First-principles data

r²SCAN on HSE06 geometries run on silicon-I, Clᵢ-S_Si associate, charge 0, spin 1/2, about Cs symmetry, nucleus: Si with 4 Si at 2.35 to 2.36 Å, 5.61 Å from the atom with the most spin, mean of 2 alike finished: N↑ − N↓ in the atom's Voronoi cell = 0.019 electrons